Computed values

B2 KCl (Pm-3m), (110) surface, 10.6 Å film | DFT-PBEsol | surface formation energy 0.21 J/m^2 [lab value: KCl (Fm-3m): surface energy = 0.11 J/m² (298 K)]
rock-salt MgSe, (110)-oriented surface, t$_{film}$ = 5.8 Å | DFT-PBE | average nearest-neighbor distance 2.690 angstrom | height difference between the highest and lowest nuclei in the film 3.941 angstrom | separation of the closest pair of atoms 2.623 angstrom
orthorhombic LiBiSeTe (Pmn2$_1$, no. 31), (100)-oriented surface, t$_{film}$ = 4.4 Å | HSE06@PBE | computed minimum direct band gap 1.835 eV
normal spinel Mg$_2$TiO$_4$ | HSEsol | computed largest E$_g$ near the Fermi energy 6.162 eV | computed electronic gap between occupied and empty levels 6.162 eV
RuCu2 (I4/mmm), (001) surface, 5.8 Å film | PET-MAD-S 1.6 (machine-learned potential) | surface formation energy 1.87 J/m^2
trigonal SnSi$_2$Ge$_3$ (P3m1, no. 156), (11-20)-oriented surface, film thickness: 8.1 Å, termination: H | DFT-PBEsol | E$_{vac}$ − E$_{CBM}$ 3.42 eV
WMoSe4 (C2/m), neutral Se interstitial, 24-atom cell, from the pure elements | revTPSS (remark: doubtful: it includes the strain energy of another functional's geometry) | defect formation enthalpy ΔH$_f$ 3.11 eV
ilmenite-type ZnSnO$_3$, (0001)-oriented surface, t$_{film}$ = 4.8 Å | DFT-PBE | surface formation energy 0.33 J/m^2
rhombohedral NiFe (R-3m, no. 166), (11-20)-oriented surface, t$_{film}$ = 6.2 Å | DFT-PBEsol | magnetic moment 1.77 μ_B/atom
orthorhombic HfZrO$_4$ (Pmmn, no. 59) | DFT-PBE | computed band gap 4.24 eV
Zr2NbC3 (Immm) | DFT-PBE | mean separation ⟨d⟩ between niobium and its 6 closest neighbors 2.288 angstrom
trigonal Sc$_2$InGaO$_6$ (P-3m1, no. 164), (10-10)-oriented surface, t$_{film}$ = 8.7 Å | DFT-PBE | VBM depth below vacuum 5.75 eV
rhombohedral AgBiAsI (R3m, no. 160), (11-20)-oriented surface, t$_{film}$ = 12.5 Å | PBE+D3(BJ) (remark: doubtful: it includes the strain energy of another functional's geometry) | surface formation energy 0.42 J/m^2
orthorhombic MgCdSe$_2$ (Pmn2$_1$, no. 31), (100)-oriented surface, t$_{film}$ = 8.5 Å | PBEsol+D3(BJ) (remark: doubtful: it includes the strain energy of another functional's geometry) | surface formation energy 0.67 J/m^2
tetragonal MgSc$_2$Ga$_2$ (P4/mbm, no. 127), (100)-oriented surface, t$_{film}$ = 3.6 Å | DFT-r2SCAN | density of states within about 0.2 eV of the Fermi energy 1.136 states/eV per atom
ZB GaAs | DFT (LDA) | v$_L$ (polycrystal) 4.996 km/s | transverse acoustic velocity v$_T$ in polycrystalline form 2.916 km/s | Debye characteristic temperature from elastic data 342.6 K [lab value: longitudinal speed of sound = 5.2 km/s (cubic), transverse speed of sound = 3.35 km/s (300 K), Debye temperature = 344 K (zincblende, 300 K)]
monoclinic MoCrO$_5$S (Pm, no. 6), 2D sheet, 1 layer thick | PBE+D3(BJ) (remark: doubtful) | average nearest-neighbor distance 1.720 angstrom | thickness between the outermost atoms 4.304 angstrom | unit-cell edge length a 4.250 angstrom | b-axis length 6.206 angstrom
VWS2Se2 (P-6m2, no. 187) | PBE+D3(BJ) | density of states within about 0.4 eV of the Fermi energy 0.289 states/eV per atom | near-E$_F$ spin polarization -8.74 % | largest local spin magnetic moment μ$_{spin}$ 0.729 μ_B
orthorhombic MgZnTe$_2$ (Pmn2$_1$, no. 31), (100)-oriented surface, t$_{film}$ = 8.9 Å | PW91 | E$_{vac}$ − E$_{CBM}$ 3.17 eV
rhombohedral HfTi$_2$N$_3$ (R32, no. 155) | DFT-PBE (remark: doubtful: it includes the strain energy of another functional's geometry) | E$_{form}$ -1.31 eV/atom
monoclinic MoReS$_2$Se$_2$ (P2$_1$/m, no. 11), 2D sheet, 2 ML | PBE+D3(BJ) | work function 4.20 eV
hexagonal W$_3$Mo$_2$N$_5$ (P-6m2, no. 187), neutral interstitial O (O$_\text{i}$), 40-atom simulation cell, with respect to the elemental phases | DFT-PBEsol | defect formation enthalpy ΔH$_f$ 0.70 eV
SrAlGeH (P3m1), (11-20) surface, 8.5 Å film | HSE06@PBE | VBM depth below vacuum 4.19 eV
trigonal Ga$_5$AlP$_6$ (P3m1, no. 156), neutral Ga vacancy (V$_\text{Ga}$) (site 4 of 5), 36-atom simulation cell | DFT-PBEsol | mean outward displacement of first-shell atoms from the defect site -0.230 angstrom | max. displacement of host atoms 0.271 angstrom